DFT results

initially clean Ir(100) after adsorption of 0.9 Cl atoms per nm², cell area 1.18 nm²
functional: r²SCAN+rVV10
remark: from a provisional projection
avg. ICOHP (Ir–Ir back bonds, intact), before modification, surface Ir binding 1 added Cl: -1.62 eV
mean ICOHP of the intact Ir–Ir back bonds after modification, for surface Ir bonded to 1 added Cl: -1.47 eV

m-ZrO$_2$, Ga-on-Zr substitution paired with a Ta-on-Zr substitution (Ga$_\text{Zr}$–Ta$_\text{Zr}$), charge -1, spin 1/2, about C1 symmetry, nucleus: Zr with 7 O at 2.04 to 2.28 Å, 3.42 Å from the atom with the most spin
functional: PBEsol on HSE06 geometries
remark: not checked against measurements
e²qQ/h (⁹¹Zr): -21.3 MHz

fluorinated bixbyite In2O3(111), with 3.4 F per nm², ligand transfer F* + AlH(CH3)2 → H* + AlF(CH3)2, which hands H to a top In atom (originally bonded to 3 O and 3 F), 1.78 nm² cell
functional: transition-state theory on ωB97M-V//r²SCAN+rVV10
remark: r2SCAN+rVV10 missed its lab check on barriers; a higher saddle may lie on the way; a lower path may exist; the barrier may be largely the molecule's release from another site; the products lie above the transition state; the reagent may bind far more strongly at the surface's O
common logarithm of the elementary-step rate constant in s⁻¹ at 150 °C, referenced to the adsorbed state: -0.5
common logarithm of the elementary-step rate constant in s⁻¹ at 250 °C, referenced to the adsorbed state: 2.2
common logarithm of the elementary-step rate constant in s⁻¹ at 350 °C, referenced to the adsorbed state: 4.0

AlCl3/Al3Ta(110) (Al termination, N(CH3)2 precoverage 3.6 nm⁻²), 1.4 nm² cell
functional: optB88-vdW//rev-vdW-DF2
remark: the same calculation in rev-vdW-DF2 missed its lab check on clean surfaces
adsorption energy, with more negative values meaning stronger binding: -1.82 eV
change in E$_{ads}$ with respect to the pristine surface (positive = less strongly bound): 0.48 eV

WO3 in P21/c, N on O's site, on the 4e site with 2 W neighbours at a mean 1.97 Å
functional: DD-RSH-CAM
remark: this method missed its lab check
lowest thermodynamically stable charge state: -1 e

W in Im-3m, randomly placed Nb atoms on W sites, 25.0 per 100 lattice sites, atoms at rest, averaged over directions
functional: r²SCAN + Kubo-Greenwood on PBEsol geometries
remark: spin-orbit coupling, which is left out, would probably raise it
residual resistivity ρ$_0$: 5.8 μΩ cm
ρ$_{res}$/c (c = defect concentration): 0.23 μΩ cm per % of sites

a-Ga-Zn-O (cation ratio Ga:Zn = 1:5), O atom (bonded to 1 Ga and 2 Zn; 3.24 Å from the defect) at an O vacancy holding one H (charge +1; as H on metal; the missing O was bonded to 1 Ga and 3 Zn; nearest metals Ga at 1.8 Å, Zn at 2.0 Å, Zn at 2.5 Å, Zn at 2.7 Å and Ga at 3.2 Å)
functional: DFT (r2SCAN)
remark: not checked against measurements; a learned potential made the glass; without the cell's charged background, about 0.2 eV higher per unit of positive charge; with the core hole its sign may differ
initial-state O 1s core-level shift (CLS) from the mean O binding energy in the defect-free film: 0.20 eV
O 1s BE shift (initial state only, same atom, defective minus pristine): 0.36 eV

rutile TiO$_2$, Ga-on-Ti substitution paired with a vacant O site (Ga$_\text{Ti}$–Va$_\text{O}$), charge 0, spin 1/2, about C1 symmetry, nucleus: O with 3 Ti at 1.84 to 2.02 Å, 2.02 Å from the atom with the most spin
functional: DD-PBE0 on HSE06 geometries
remark: the defect's images may have set the spin's place
isotropic part of the ¹⁷O hyperfine tensor: 5.58 MHz
¹⁷O anisotropic hfi parameter (A∥ − a)/2: -2.69 MHz
¹⁷O C$_Q$: -1.25 MHz
∫(ρ↑ − ρ↓) dV over the atom's Voronoi cell: 0.014 electrons

the reaction Rh(acac)3* → Rh(acac)2* + acac* on Rh(211) precovered with 0.6 CH3 per nm², 1.78 nm² cell, acac: acetylacetonate
functional: harmonic transition-state theory on rev-vdW-DF2
remark: this method missed its lab check on clean surfaces' barriers; DFT didn't follow the whole path; may be too fast, as any rise to the separated fragments isn't counted
base-10 logarithm of the forward reaction rate constant in s⁻¹ at 200 °C: 3.9
base-10 logarithm of the forward reaction rate constant in s⁻¹ at 300 °C: 5.4
base-10 logarithm of the forward reaction rate constant in s⁻¹ at 400 °C: 6.5

hexagonal La$_2$O$_3$, F-on-O substitution paired with a Zr-on-La substitution (F$_\text{O}$–Zr$_\text{La}$), charge +1, spin 1/2, on the O site with 6 La at a mean 2.73 Å, about C1 symmetry, nucleus: Zr with 5 O at 2.06 to 2.16 Å, part of the defect and with the most spin
functional: DD-PBE0 on HSE06 geometries
remark: hardly checked against measurements for such a metal; much of the isotropic part may be the PAW potential's error; the isotropic part is numerically unsure by about 3 MHz; the orbital term is left out, and may be large; the isotropic part lacks core polarization
⁹¹Zr Fermi contact term A$_{iso}$: -50.8 MHz

RhAl in Pm-3m, Re-on-Al substitution (Re$_\text{Al}$), Δμ$_i$ ≤ 0 and vacancy E$_f$ ≥ 0 as the only bounds on the rich limits, no limits from other compounds
functional: PBEsol on r²SCAN geometries
remark: not checked against measurements
solution energy of Re under Rh-rich conditions, relative to bulk Re: 2.21 eV
solution energy of Re under Al-rich conditions, relative to bulk Re: 4.14 eV

reaction NiCl* + H* → Ni* + HCl* on Al-terminated NiAl(100)
functional: r²SCAN+rVV10//rev-vdW-DF2
remark: the same calculation in rev-vdW-DF2 missed its lab check; freeing the products takes more than this barrier; the path's real top is probably higher; only an estimate, as no saddle converged; a reactant or product has no intact minimum
transition-state energy relative to the separately adsorbed reactants: 2.55 eV